* low-pressure Mg3BN3, -1.5% biaxial strain in the (0001) plane: rev-vdW-DF2 energy difference ΔE with respect to the unstrained lattice 3.944 meV atom⁻¹, mean biaxial stress (tension positive) -3.425 GPa
* BaFeSO6 (P312): r2SCAN (remark: without LO-TO splitting) highest-frequency Γ mode without LO–TO splitting 790 cm-1
* CdZn3STe3 (R3m): r2SCAN (remark: without LO-TO splitting) highest-frequency Γ mode without LO–TO splitting 256 cm-1
* SrCaSbI (R3m): LMBJ CBM effective mass 0.49 m₀
* In3B2NAs4 (R3m): HSE06 electronic density of states near the Fermi level (within about 0.2 eV) 0.077 states/eV per atom
* Y3GaAlSb5 (R3m): HSEsol+SOC calculated lowest direct band-gap energy E_dir 0.556 eV
* Li2In2SeS3 (C2): PET-OMat-S (machine-learned potential) θD from elastic constants 245.8 K
* rutile MoO2 (P42/mnm): r2SCAN (remark: doubtful) maximum local spin moment 1.365 Bohr magnetons